First-principles data

Q: What does PBEsol on HSE06 geometries give for the Hf–Li complex (Hf$_{Al}$–Li$_{Al}$) in aluminum nitride (AlN) (charge +1, spin 1, about Cs symmetry, nucleus: N with 3 Al at 1.89 to 1.91 Å and 1 Li at 2.14 Å, with the most spin, mean of 2 alike)?
A: The isotropic part of the nitrogen-14 hyperfine tensor is 6.55 MHz, the axial part b of the ¹⁴N hyperfine interaction (A∥ = a$_{iso}$ + 2b) is 13.7 MHz, the ¹⁴N quadrupole coupling constant e²qQ/h is 4.24 MHz and the Voronoi spin population of the atom is 0.598 electrons.

Task: estimate the r²SCAN on HSE06 geometries result for the As–F complex (As$_{N}$–F$_{i}$) in gallium nitride (GaN) (charge 0, spin 1/2, about Cs symmetry, nucleus: N with 4 Ga at 1.92 to 1.98 Å, 3.17 Å from the atom with the most spin) (remark: this charge is never the stable one; in a test radical the isotropic part was over 25% off the all-electron value).
Answer: isotropic part of the nitrogen-14 hyperfine tensor 18.7 MHz and axial part b of the ¹⁴N hyperfine interaction (A∥ = a$_{iso}$ + 2b) 5.54 MHz

Q: What does PBEsol on HSE06 geometries give for C on B's site next to a vacancy of N in h-BN (P63/mmc) (at the measured lattice, charge -1, spin 1/2, about C1 symmetry, nucleus: N with 3 B at 1.44 to 1.47 Å, 2.83 Å from the atom with the most spin) (remark: this charge is never the stable one)?
A: The isotropic part of the nitrogen-14 hyperfine tensor is 0.25 MHz, the axial part b of the ¹⁴N hyperfine interaction (A∥ = a$_{iso}$ + 2b) is 1.78 MHz, the ¹⁴N quadrupole coupling constant e²qQ/h is -0.74 MHz and the Voronoi spin population of the atom is 0.033 electrons.